Computed values

| Compound | Space group | Case | Theory | Result |
|---|---|---|---|---|
| PtNiGeSi | Pm | - | DFT (PBEsol) | mean distance from Ni to its 10 nearest neighbours 2.560 Å |
| Ni2Pt2GeSi3 | Pm | 1 + 1 superlattice | DFT (PBEsol) | mean distance from Ni to its 10 nearest neighbours 2.559 Å; mean distance from Pt to its 10 nearest neighbours 2.622 Å |
| Ni4Si3Ge | Pm | - | DFT (PBE) | mean distance from Ni to its 10 nearest neighbours 2.518 Å |
| CoNiGeSi | Pm | 2/2 superlattice | DFT (PBE) | mean distance from Ni to its 10 nearest neighbours 2.559 Å; mean distance from Co to its 10 nearest neighbours 2.531 Å |